- the reaction Si2H6* → 2 SiH3* on Mo(110) precovered with 10.7 Si per nm², 1.12 nm² cell: RPBE//rev-vdW-DF2 (remark: the reactant is unbound in this method, so this means little) forward activation barrier from the adsorbed reactant 0.86 eV
- reaction Cu(hfac)* → Cu* + hfac* on Cu(111), hfac: hexafluoroacetylacetonate: rev-vdW-DF2 (remark: this method missed its lab check) forward activation barrier from the adsorbed reactant 0.69 eV
- H2O* decomposition to OH* and H* on the (10-15) face of ruthenium carrying 1.8 acetylacetonate groups per square nanometer, 1.69 nm² cell, acac: acetylacetonate: optB88-vdW//rev-vdW-DF2 (remark: the same calculation in rev-vdW-DF2 missed its lab check on clean surfaces' barriers; the barrier may be far too high, as the path may not begin at the reactant's lowest pose) forward activation barrier from the adsorbed reactant 1.12 eV, Ea of the reverse step, with the products adsorbed apart as the reference 1.59 eV
- splitting of chemisorbed or physisorbed P(CH3)2 into PCH3* + CH3* on aluminum-terminated θ-CuAl2(001): rev-vdW-DF2 (remark: this method missed its lab check) forward activation barrier from the adsorbed reactant 1.39 eV
- reaction Rh(acac)(CO)2* → Rh(CO)2* + acac* on Rh(111) precovered with 10.2 Si per nm², 1.57 nm² cell, acac: acetylacetonate: RPBE//rev-vdW-DF2 forward activation barrier from the adsorbed reactant 0.32 eV, transition-state energy relative to the gas-phase reactant -1.27 eV
- HCN(a) → CH(a) + N(a) step on an ε-TaN(10-11) slab terminated by N: rev-vdW-DF2 (remark: this method missed its lab check; the barrier may be too low, as DFT didn't follow the whole path) forward activation barrier from the adsorbed reactant 2.08 eV, transition-state energy relative to the gas-phase reactant -1.21 eV
- the reaction CO2* → CO* + O* on Si-terminated tetragonal MoSi2(112) precovered with 7.3 O per nm², 1.24 nm² cell: RPBE//rev-vdW-DF2 (remark: the surface itself rearranges; the layer rearranges into a lower form than its reference; the layer has a lower arrangement that the search missed; counts from the reactant's rearranged layer; the top may be too high, as its layer is in a higher form than the reactant's; may include a further rebuilding of the surface; only an estimate, as no saddle converged) forward activation barrier from the adsorbed reactant 1.20 eV, Ea of the reverse step, with the products adsorbed apart as the reference 1.98 eV
- reaction Ru(C6H6)* → Ru(cyclo[CCHCHCHCHCH])* + H* on Ru/Si-terminated CsCl-type RuSi(110): r2SCAN+rVV10//rev-vdW-DF2 (remark: the same calculation in rev-vdW-DF2 missed its lab check) forward activation barrier from the adsorbed reactant 1.88 eV
- the reaction CHCHCCCHCHC* → CCHCHC* + CHCHC* on Ir(211): optB88-vdW//rev-vdW-DF2 (remark: the same calculation in rev-vdW-DF2 missed its lab check) forward activation barrier from the adsorbed reactant 1.34 eV
- splitting of chemisorbed CH3Cl into adsorbed CH3 and a chlorine adatom on Al-terminated RuAl(100): r2SCAN+rVV10//rev-vdW-DF2 (remark: the same calculation in rev-vdW-DF2 missed its lab check) forward activation barrier from the adsorbed reactant 0.35 eV, transition-state energy relative to the gas-phase reactant -0.05 eV
- the reaction SiCl2CH2CHCH2* → CH2CHCH2* + SiCl2* on Si-terminated MnP-type RhSi(011) (axes b < a < c): r2SCAN+rVV10//rev-vdW-DF2 (remark: the same calculation in rev-vdW-DF2 missed its lab check) forward activation barrier from the adsorbed reactant 0.46 eV
- CH3O(ads) → CH3(ads) + O(ads) on Si-terminated IrSi(011) (axes b < a < c): rev-vdW-DF2 (remark: this method missed its lab check) forward activation barrier from the adsorbed reactant 2.22 eV
- surface reaction Rh(CH3C(CH2)CH3)(CO)2(ads) → Rh(CO)2(ads) + CH3C(CH2)CH3(ads) on RhAl(110) with mixed Al/Rh termination: optB88-vdW//rev-vdW-DF2 (remark: the same calculation in rev-vdW-DF2 missed its lab check) forward activation barrier from the adsorbed reactant 0.57 eV
- ring opening of adsorbed cyclo[CCHCHCHCH] to adsorbed CHCHCHCHC on the mixed Al/Ir-terminated IrAl(110) surface: rev-vdW-DF2 (remark: this method missed its lab check) forward activation barrier from the adsorbed reactant 0.84 eV
- fragmentation of surface-bound Al(N(CH3)2)3F into Al(N(CH3)2)2F and N(CH3)2 adsorbates on the aluminum-terminated (110) face of Al3Ta: optB88-vdW//rev-vdW-DF2 (remark: the same calculation in rev-vdW-DF2 missed its lab check; the barrier may be too low, as DFT didn't follow the whole path) forward activation barrier from the adsorbed reactant 0.32 eV
- *CH3C(N)NH → *CH3C(N)N + *H over Co(0001): r2SCAN+rVV10//rev-vdW-DF2 (remark: the same calculation in rev-vdW-DF2 missed its lab check) forward activation barrier from the adsorbed reactant 1.46 eV